Within r2SCAN on r2SCAN+rVV10 geometries, an F atom (bonded to 3 Hf of the surface) of reacted F2 (split into 2 × F (on Hf)) on fluorinated (001)-oriented m-HfO2 slab with 7.6 bridge-bonded F atoms per nm² (θ = 0.95 nm⁻²) (remark: one of several forms of this termination; the surface is metastable, as it has a lower form; other products may be lower) is found to have a F Bader charge (ground state) of -0.78 e, a Bader charge of F with the core hole (hole charge included) of -0.06 e and a Bader electrons gained by the adsorbate upon core-hole creation (overestimates the charge transfer) of 0.26. Within r²SCAN, F_{i} diffusion in Ti2AlN in P6_3/mmc (F adjacent to 3 Al and 1 Ti at the highest saddle for diffusion parallel to the (001) plane) is found to have a F Bader charge of -1.05 e and a volume of the F atom's Bader basin of 10.2 Å^3. One F atom captured by the O monovacancy in RuO2 in P4_2/mnm (F with 3 Ru and 1 O neighbors) was studied in r²SCAN (remark: run without spin, though r2SCAN would give the crystal moments), where its F Bader charge equals -0.68 e and its volume of the F atom's Bader basin equals 10.0 Å^3. A surface F atom (bonded to Al; 0.1 Å below the adsorbate-free surface's top heavy atom; one of 4 alike) beside intact adsorbed acetic acid on AlN(0001), with three F for every four top Al atoms (coverage 1.00 per nm²) was studied in r2SCAN on r2SCAN+rVV10 geometries (remark: the slab has an unscreened polarization field; a bond of the surface opens), where its F Bader charge (ground state) equals -0.85 e, its Bader charge of F with the core hole (hole charge included) equals -0.01 e and its full span of initial-state F 1s XPS shifts within the set of like atoms (highest − lowest) equals 0.27 eV. A surface F atom (bonded to Ga, and to Hf of the adsorbate; level with the adsorbate-free surface's top heavy atom) beside reacted HfCl4 (turned into Cl4FHf (with F from the slab, on F and Ga)) on GaN(10-10), with one F on each top Ga and one H on each top N (θ = 1.01 nm⁻²) was studied in r2SCAN on r2SCAN+rVV10 geometries (remark: other products may be lower), where its F Bader charge (ground state) equals -0.77 e and its Bader charge of F with the core hole (hole charge included) equals -0.03 e. Within r²SCAN, one F atom captured by the Al monovacancy in Ti2AlC in P6_3/mmc (F adjacent to 3 Ti) is found to have a F Bader charge of -0.84 e and a volume of the F atom's Bader basin of 12.2 Å^3. Within r2SCAN on r2SCAN+rVV10 geometries, an F atom (in F5Mo; bonded to Mo, and to Y of the surface) of reacted MoF6 (split into F5Mo (on O and Y) and F (on Y)) on bare bixbyite Y2O3(111) (coverage 0.52 per nm²) (remark: other products may be lower; less sure, as electrons probably drifted into a level that the hole pulls down) is found to have a Bader charge of F with the core hole (hole charge included) of 0.01 e and a Bader electrons gained by the adsorbate upon core-hole creation (overestimates the charge transfer) of 0.33. Within r2SCAN on r2SCAN+rVV10 geometries, an F atom (in F5W; bonded to W; F-W 1.87 Å) of the adsorbed product of the step WF6 → WF5* + F* on clean GaAs(110) slab (θ = 0.74 nm⁻²) (remark: the product may have lower forms) is found to have a F Bader charge (ground state) of -0.58 e.